Calculated properties

Within MACE-MPA-0 (machine-learned potential), intermetallic NbMo4Pt2Ru (#115) (remark: without LO-TO splitting) is found to have a highest Γ-point phonon frequency of 195 1/cm.

Within PET-OMAD-S (machine-learned potential), NaLiTa2S4 (P-3m1) (-1.5% biaxial strain in the (0001) plane) (remark: without LO-TO splitting) is found to have a highest Γ-point phonon frequency of 382 1/cm.

CdHg6S7 (cadmium mercury sulfide) (#160) was studied in r2SCAN meta-GGA (remark: without LO-TO splitting), where its highest Γ-point phonon frequency equals 287 1/cm.

Ta2CrRu (P4/mmm) was studied in r2SCAN meta-GGA (remark: without LO-TO splitting), where its highest Γ-point phonon frequency equals 302 1/cm.